Calculated properties

Calculations on a free-standing (100) film of 6 cation layers cut from polar orthorhombic (Pca21) HfO2 (polar axis c, 1×2 cell, bare, doped with 1 Ce for Hf per 51 Å² cell, dopants in the second cation layer) with r2SCAN on r2SCAN+rVV10 geometries (remark: not checked against measurements) yield a solution energy (taking up fluorite CeO2 and giving off monoclinic HfO2) of 0.579 eV per Ce and a change on doping in the vacuum-level step (face near the dopants minus far face) of -0.11 eV.
Calculations on an unsupported ultrathin film of rutile-phase TiO₂ (P42/mnm) consisting of 6 cation planes parallel to (110) (p(2×1), clean surfaces, 1 Ce on Ti sites per 38 Å², dopants in the top cation layer) with r2SCAN+rVV10 (remark: not checked against measurements) yield a solution energy (taking up fluorite CeO2 and giving off rutile TiO2) of 1.389 eV per Ce and a change on doping in the vacuum-level step (face near the dopants minus far face) of -1.77 eV.
Calculations on a free-standing (-111) film of 6 cation layers cut from monoclinic (P21/c) Hf0.5Zr0.5O2 (Hf and Zr in alternate planes, bare, doped with 1 Ce for Hf per 44 Å² cell, dopants in the second cation layer) with PBEsol on r2SCAN+rVV10 geometries (remark: not checked against measurements) yield a solution energy (taking up fluorite CeO2 and giving off monoclinic HfO2) of 0.790 eV per Ce and a change on doping in the vacuum-level step (face near the dopants minus far face) of -0.04 eV.